{"compound": "Sn4AtI7", "space_group": "#8", "method": "DFT (r2SCAN)", "remark": "doubtful: it includes the strain energy of another functional's geometry", "ΔHf [eV per atom]": -0.69}
{"compound": "TaVSi2As2", "space_group": "#99", "system": "+1.2% equibiaxial strain in (110)", "method": "DFT (LDA)", "volume [Å^3/atom]": 14.9}
{"compound": "C4H5BrClN3", "space_group": "#2", "system": "ε_biax = +4.5% in the (001) plane, all other strains zero", "method": "rVV10", "calculated Eg [eV]": 2.38}
{"compound": "TlAlF6", "space_group": "#148", "method": "hybrid DFT (HSE06)", "ΔHf [eV per atom]": -2.79}
{"compound": "NbSI2", "space_group": "#5", "method": "HSE06+D3", "calculated Eg [eV]": 1.39}
{"compound": "KRb3Li4Te4", "space_group": "#107", "method": "DFT (r2SCAN)", "effective mass of electrons [mₑ]": 0.26}
{"compound": "TaZn3", "space_group": "P-6m2", "method": "DFT-PBEsol", "bulk elastic modulus [GPa]": 121}
{"compound": "Ba3SrNi4O8", "space_group": "#44", "system": "[001] axis strained uniaxially by -1%", "method": "AM05", "remark": "doubtful: the gap is so narrow that the bands may be crossed or inverted", "calculated direct band gap [eV]": 0.207}